DFT results

According to DFT-r2SCAN, a Si dangling bond (backed by two Si and one Ge, a centre of the Pb family) with added CH3 near the interface of SiO2 on Si0.75Ge0.25(001) coherently strained to Si (0.9 Å deep in Si0.75Ge0.25, measured from interface 1) (remark: one site in one model; the site was built around H, so may be tight; a lower structure may be missing; its depth differs with its charge; not checked against measurements) has a CH3 binding energy (positive = bound) vs. the free radical, charge state 0 before and after of 2.93 eV, an Eb(CH3) relative to the isolated CH3 radical, Eb > 0 if bound, EF = EV of Si0.75Ge0.25 of 2.93 eV, a passivation energy relative to a free CH3 radical (positive for binding), mid-gap Fermi level in Si0.75Ge0.25 of 2.93 eV and an E_bind (> 0 for bound) with respect to free CH3•, EF at CBM(Si0.75Ge0.25) of 2.70 eV. At the DFT-r2SCAN level, an O dangling bond (backed by one Si) with added CH3 near the interface of SiO2 on the polar faces of 4H-SiC (3.3 Å deep in amorphous SiO2 measured from interface 1, SiO2 on the (0001) Si face of 4H-SiC) (remark: one site in one model; the site was built around H, so may be tight; a lower structure may be missing; not checked against measurements) shows a CH3 binding energy (positive = bound) vs. the free radical, charge state 0 before and after of 3.16 eV, a binding energy (positive if bound) relative to a free CH3 radical (Fermi level at the VBM of 4H-SiC) of 3.74 eV, a binding energy (positive if bound) relative to a free CH3 radical (Fermi level at mid-gap of 4H-SiC) of 2.45 eV and a binding energy (positive if bound) relative to a free CH3 radical (Fermi level at the CBM of 4H-SiC) of 1.15 eV. According to DFT-HSE06, an O dangling bond (backed by one Si) with added CH3 near the interface of SiO2 on Si(001) (model 2) (distance from interface 2 into the amorphous SiO2: 3.8 Å) (remark: one site in one model; the site was built around H, so may be tight; a lower structure may be missing; not checked against measurements) has a CH3 binding energy (positive = bound) vs. the free radical, charge state 0 before and after of 3.44 eV.